We ran r²SCAN on B₅N₃P₂ (#44) and found that its lattice parameter along the a axis is 2.836 Å, its unit-cell parameter b is 14.33 Å, its c lattice constant is 3.950 Å, its calculated density is 3.271 g/cm3 and its average distance from each atom to its closest neighbor is 1.635 Å.